We ran r2SCAN on SrHg (Pm-3m) and found that its optical reflectivity at a wavelength of 555 nm is 67 %, its visible light transmittance of a film 10 nm thick is 48 %, its reflectance difference between polarizations at 555 nm is 0 points and its second-largest principal plasma energy ħω_p as a fraction of the largest is 1.

We ran r2SCAN on Chevrel-phase BaMo6S8 (wavelength: 555, thickness: 200) and found that its optical reflectivity at a wavelength of 555 nm is 43 %, its negative of the ratio of the real to the imaginary part of the permittivity at 555 nm is 0.00, its L* colour parameter is 71, its a* is -5, its yellowness (b*) is 2 and its CIELAB chroma is 5.